DD-r²SCANH gives rhombohedral GeSe6SiZn2 [R3] a computed VBM–CBM gap of 1.06 eV.